DFT results

Calculations on a 2D sheet of BiSbSeTe2 with PBE+rVV10L (remark: doubtful) yield an ionization energy of 5.17 eV.
Calculations on a 2D sheet of WS2 with SCAN yield an ionization energy of 5.93 eV.
With MS2, we obtain for a 2D sheet of SiGeS2Se2 an ionization energy of 6.18 eV.
Calculations on a sheet of GeSb2Se2Te2 with PBE (remark: doubtful) yield an ionization energy of 5.70 eV.
Calculations on a 2D sheet of SnGeRhVTe6 (+2.4% biaxial strain in its plane) with PBEsol+U (remark: doubtful) yield an ionization energy of 5.18 eV.
With LDA, we obtain for a 2D sheet of BiSbSe3 (+2% uniaxial strain along a shortest lattice vector, other dimensions held) (remark: doubtful) an ionization energy of 5.99 eV.
Calculations on a sheet of GeBiSbTe4 with MS2 (remark: doubtful) yield an ionization energy of 5.18 eV.
With LAK, we obtain for a sheet of MoSe2 an ionization energy of 5.56 eV.
With r2SCAN, we obtain for a 2D sheet of MoSeTe (remark: doubtful) an ionization energy of 5.74 eV.
Calculations on a 2D sheet of GeSb2SeTe3 with PBE+D2 (remark: doubtful) yield an ionization energy of 4.61 eV.
With r2SCAN, we obtain for a 2D sheet of CrOCl an ionization energy of 6.34 eV.
Calculations on a 2D sheet of CrAsS4 (+2.25% biaxial strain in its plane) with SCAN (remark: not the ground state) yield an ionization energy of 6.50 eV.
Calculations on a 2D sheet of Hf2TiS6 with RPBE yield an ionization energy of 6.04 eV.
Calculations on a sheet of WMoS4 (-1% biaxial strain in its plane) with LDA yield an ionization energy of 6.04 eV.
With MS2, we obtain for a 2D sheet of GeS (+1% biaxial strain in its plane) an ionization energy of 5.36 eV.
Calculations on a 2D sheet of Bi2S3 (on the lattice of Bi2Se3) with revPBE+D3 yield an ionization energy of 6.37 eV.